{"compound": "CuSr₂", "space_group": "Pnnm", "method": "vdW-DF-C09", "electronic density of states near the Fermi level (within about 0.2 eV) [states/eV per atom]": 0.598, "isotropic shear modulus μ (Hill approximation) [GPa]": 5.40, "VRH Young's modulus [GPa]": 14.99, "Poisson's ratio (Hill)": 0.388, "polycrystalline P-wave velocity [km s⁻¹]": 2.886, "transverse elastic wave velocity in the polycrystal [km s⁻¹]": 1.234}
{"compound": "AgIrS₂", "space_group": "R3̄m", "method": "MACE-MPA-0+D3(BJ) (machine-learned potential)", "average volume per atom [A^3/atom]": 17.3}